Computed values

beta-NaFeO2-type zinc germanium nitride, +3% (001) biaxial strain by PBEsol (remark: doubtful) => strain normal to the (001) plane -1.500 %